| compound | space group | method | result |
|---|---|---|---|
| ordered MgSnAs1.5P0.5 | C2, no. 5 | r2SCAN and r2SCAN+rVV10 | refractive index for light polarized along the b axis 2.996; refractive index with the optical electric field at polar angle 23° from the z-axis and azimuthal angle 180° from the x-axis 3.000; refractive index with the optical electric field at polar angle 67° from the z-axis and azimuthal angle 0° from the x-axis 3.114 |
| CuCd2GaTe4 (copper cadmium gallium telluride) | I-42m, no. 121 | r2SCAN and r2SCAN+rVV10 | no 3.086; refractive index nc (E ∥ c) 3.054 |
| PbB2O3F2 | P31m, no. 157 | r2SCAN meta-GGA | no 1.798; refractive index nc (E ∥ c) 1.805 |
| KBi2CuS4 (potassium bismuth copper sulfide) | Cmc2_1, no. 36 | r2SCAN meta-GGA | refractive index for polarisation parallel to the a-axis 3.325; refractive index for light polarized along the b axis 2.947; refractive index nc (E ∥ c) 3.159 |